Calculated properties

mBEEF gives InAlWS$_6$ [P$\bar{3}$1c] a volume of 20 Å3/atom.
SOGGA predicts that TiSe$_2$ [R$\bar{3}$m] (+1.6% equibiaxial strain in (0001)) has a Fermi velocity averaged over the Fermi surface of 3.501 10⁵ m/s.
HSE06+BSE gives CaZrO$_3$ [R$\bar{3}$c] a BSE refractive index at 589 nm of 2.164. When CaZrO3 (orthorhombic perovskite, Pnma) is measured, the refractive index is 2.05 (at 589 nm, least principal value).
DFT-HSE06 gives BaMnOsO$_6$ [P312] (FM configuration) a largest local spin magnetic moment μ$_{spin}$ of 2.499 Bohr magnetons.